Calculated properties

Formula; Space group; System; Theory; Result
tetragonal AuBa2Sb; P4/mmm, tetragonal; -; r2SCAN; "unit cell dimension a 5.803 Å; lattice parameter c 4.209 Å"
orthorhombic ZnCaSrPAs; Cmc21, orthorhombic; -; r2SCAN; "unit cell dimension a 4.222 Å; b 16.57 Å; lattice parameter c 6.878 Å"
tetragonal ordered Ga0.6Al0.4As; I-4m2, tetragonal; -; r2SCAN; "unit cell dimension a 4.012 Å; lattice parameter c 28.35 Å"
orthorhombic Ni3MnCa2As4; C222, orthorhombic; point defect La_Ca, sublattice concentration 1/6; r2SCAN; "unit cell dimension a 5.886 Å; b 5.886 Å; lattice parameter c 9.831 Å; mean distance between the dopant and its 16 nearest neighbours 3.212 Å; relative change in volume per atom 1.034 %"
monoclinic BiSc4Se2; P21/m, monoclinic; point defect Sb_Bi, sublattice concentration 1/4; r2SCAN; "unit cell dimension a 3.924 Å; b 12.83 Å; lattice parameter c 6.601 Å; mean distance between the dopant and its 6 nearest neighbours 2.969 Å; relative change in volume per atom -0.299 %"
LaY2Ni9; C2/m; Pd substituting for Ni (site 3 of 3), 1 in 27; r2SCAN; "unit cell dimension a 8.706 Å; b 4.964 Å; lattice parameter c 8.600 Å; mean distance between the dopant and its 7 nearest neighbours 2.584 Å; relative change in volume per atom 1.095 %"
rhombohedral Ta5TiC3; R3, rhombohedral; point defect Nb_Ta (site 2 of 3), sublattice concentration 1/20; r2SCAN; "unit cell dimension a 5.369 Å; lattice parameter c 14.81 Å; mean distance between the dopant and its 3 nearest neighbours 2.195 Å; relative change in volume per atom 0.095 %"
B2 NiAl; Pm-3m; Rh substituting for Ni, 1 in 16; r2SCAN; "unit cell dimension a 2.873 Å; mean distance between the dopant and its 8 nearest neighbours 2.529 Å; relative change in volume per atom 0.931 %"